[DFT (r2SCAN)] BiLuO8P2 (P3221): volume per atom = 14.4 Å3/atom